Computed values

TiWS₂Se₂, nanosheet | DFT (PBEsol) | workfunction: 5.69 eV
monoclinic CoGe (C2/m), +2.4% biaxial strain in the (001) plane | DFT (PBEsol) | density of states within about 0.2 eV of the Fermi energy: 0.621 states/eV per atom | energy difference ΔE with respect to the unstrained lattice: 14.17 meV/atom | mean in-plane stress (negative in compression): 7.206 GPa
HfSnO4 (P21212) | r2SCAN meta-GGA | mean atomic volume: 12.0 Å³ per atom
ordered Ta₁.₅Nb₁.₅Pb (R32), +2.4% isotropic strain within the (0001) plane | DFT (PBE) | out-of-plane strain ε_⊥ for the (0001) orientation: -2.961 %
GeSi2C3 (P3m1) | PET-OMAD-S (machine-learned potential) (remark: doubtful: it includes the strain energy of another functional's geometry) | formation enthalpy: 0.52 eV per atom
ZrGeSb (P4/nmm) | revPBE | theoretical E_g: 0.00 eV
Hf₂TiSe₆ (hafnium titanium selenide) (R-3), [11-20] axis strained uniaxially by +1.2% | PBE+D3(BJ) | energy difference ΔE with respect to the unstrained lattice: 0.943 meV/atom | σ (uniaxial, tension positive): 1.231 GPa
Ag₃Hg₃Sn₂ intermetallic (Pmm2) | DFT (PBE) | density of states within about 0.2 eV of the Fermi energy: 0.407 states/eV per atom